Simulation summary

SrCuSeF (P4/nmm), F vacancy, in the growth that favours it most
functional: r2SCAN with HSE06 band edges
E_form (EF at midgap): 2.05 eV

β-gallia, substitutional tin on the gallium site complexed with substitutional sulfur on the oxygen site
functional: r2SCAN
remark: S_O–Sn_Ga(+5) may not be converged; S_O(+4) may not be converged; the host may rearrange around S_O(+4)
complex binding energy (> 0 is attractive) for S_O⁴⁺ + Sn_Ga⁺ → (S_O-Sn_Ga)⁵⁺: -1.77 eV

kieserite (MgSO₄·H₂O), substitutional samarium on the magnesium site, in the growth limit that most favours this defect
functional: r2SCAN with HSE06 band edges
E_form (EF at midgap): 2.36 eV

zircon (ZrSiO₄), silicon-site vacancy
functional: r2SCAN with HSE06 band edges
(2+/+) defect level above the top of the valence band: 1.13 eV
(2+/+) defect level below the bottom of the conduction band: 5.31 eV
(+/0) defect level above the top of the valence band: 1.85 eV
donor ionization energy (+/0): 4.60 eV
acceptor ionization energy (0/-): 2.44 eV
(0/-) defect level below the bottom of the conduction band: 4.00 eV

Al4(P2S6)3 (C2), Al vacancy, site 2a at 0 0.35 0, in the growth that favours it most
functional: r2SCAN+rVV10 with HSE06 band edges
E_form (EF at midgap): 0.63 eV

U₂Co₂In (P4/mbm), (201) face, outermost layer Co, subsurface U
functional: r2SCAN
atom-projected moment m of the Co atoms closest to the surface: 0.66 μ_B
atom-projected moment m of the U atoms closest to the surface: 2.39 μ_B

sulvanite Cu3NbTe4 (P-43m), interstitial Te, in the growth that favours it most
functional: r2SCAN+rVV10 with HSE06 band edges
remark: further charges may be stable
E_form (EF at midgap): 2.34 eV

MgZn2-type BaMg₂, (10-11) face, outermost layer a half-occupied layer of Mg, subsurface Mg and Ba
functional: r2SCAN
direction-averaged surface stress (tensile positive): 0.3 N/m

BiMg2O2(PO4) (Pnma), Bi vacancy
functional: r2SCAN with HSE06 band edges
(2-/3-) defect level above the top of the valence band: 3.14 eV
(2-/3-) defect level below the bottom of the conduction band: 1.94 eV

m-zirconium oxide, substitutional hafnium on the zirconium site complexed with substitutional carbon on the oxygen site
functional: HSE06
remark: C_O–Hf_Zr(+6) may not be converged; C_O(+6) may not be converged
complex binding energy (> 0 is attractive) for C_O⁶⁺ + Hf_Zr⁰ → (C_O-Hf_Zr)⁶⁺: 0.04 eV

Co₃Ta₄Se₁₂ (P-1)
functional: r2SCAN+rVV10
energy of exfoliation: 21.7 meV Å⁻²
E_exfoliation: 70 meV atom⁻¹
ionization potential (IP) of the isolated layer: 5.54 eV

calcium indate (Fd-3m), calcium interstitial
functional: r2SCAN with HSE06 band edges
remark: further charges may be stable
(2+/+) defect level above the top of the valence band: 3.36 eV
(2+/+) defect level below the bottom of the conduction band: 0.20 eV
(+/0) defect level above the top of the valence band: 3.51 eV
donor ionization energy (+/0): 0.05 eV

orthorhombic perovskite yttrium scandate, (121) face, outermost layer O, subsurface 2 O, O and O
functional: r2SCAN
E_surf: 1.37 J/m2

ZnV₀.₅Fe₁.₅O₄ (Fd-3m), random solid solution
functional: r2SCAN+U
mean V–O NN distance: 2.02 Å
mean Fe–O NN distance: 2.03 Å

GaSe (C2/m), Cl on Se's site, site 4i at 0.04 0 0.33
functional: r2SCAN+rVV10 with HSE06 band edges
(+/-) defect level above the top of the valence band: 1.52 eV
(+/-) defect level below the bottom of the conduction band: 0.64 eV

Cs₃SbO₃ (P2₁3), (110) face, outermost layer O, subsurface CsO₂
functional: r2SCAN+rVV10
E_surf: 0.34 J/m2

palladium dinitrate (P2₁/c), substitutional chlorine on the oxygen site, 4e site (0.03, 0.19, 0.21)
functional: r2SCAN+rVV10 with HSE06 band edges
N_unpaired (q = +1): 0.00
N_unpaired (q = 0): 1
N_unpaired (q = -1): 0.00

CdZnS₂ (Pna2₁), substitutional nitrogen on the sulfur site, 4a (0.07, 0.61, 0.64), allowed μi giving the lowest defect ΔHf
functional: r2SCAN with HSE06 band edges
remark: further charges may be stable
E_form (EF at midgap): 2.52 eV

reidite-type hafnium orthosilicate, (101) face, outermost layer HfO, subsurface O
functional: r2SCAN
outward displacement of the outermost O atoms relative to the slab centre: 0.26 Å
outward displacement of the outermost Hf atoms relative to the slab centre: -0.29 Å

rutile titania, molybdenum interstitial migration, charge state +6
functional: r2SCAN
remark: r2SCAN's barrier changed by +0.97 eV from the smaller supercell to the larger, so it may not be converged in the cell's size
migration energy (Em) parallel to [1 -1 0]: 1.18 eV
upper-bound migration barrier for 3D percolation: 1.38 eV

wurtzite GaN (P63mc), neutral N vacancy, N-rich
functional: r2SCAN
E_form: 4.03 eV

Mg₃Si₆P₈ (P4₃32), substitutional selenium on the phosphorus site, Wyck. 24e, frac. coords 0.11 0.14 0.38, defect's lowest-energy growth limit
functional: r2SCAN with HSE06 band edges
E_form at the VBM (q = +1): -0.41 eV
E_form at the VBM (q = 0): 1.85 eV
E_form at the VBM (q = -1): 3.78 eV

Al7BN8 (Cm), Sn on Al's site, site 4b at 0.34 0.24 0.17
functional: DD-RSH-CAM
no-phonon line energy for hole trapping by the defect in charge state 0: 4.42 eV
lattice relaxation energy for hole capture by the 0 charge state: 1.30 eV
mean phonon energy ħω for hole capture at q = 0: 78 meV
lower bound on the electron–phonon coupling strength (Huang–Rhys S) for hole capture at defect charge 0: 16.6
classical NMP hole-capture barrier (initial charge state 0): 1.88 eV
peak emission energy Eem for hole capture at charge 0 (if radiative): 3.12 eV

Bi₂Se₂S (Pnma), bismuth-site vacancy, Wyckoff 4c, x = 0.01, y = 0.25, z = 0.17, in the chemical potential limit that most favors the defect
functional: r2SCAN+rVV10 with HSE06 band edges
E_form at the VBM (q = +3): -0.35 eV
E_form at the VBM (q = +2): 0.24 eV
E_form at the VBM (q = +1): 0.49 eV
E_form at the VBM (q = 0): 1.81 eV
E_form at the VBM (q = -1): 2.16 eV
E_form at the VBM (q = -3): 3.46 eV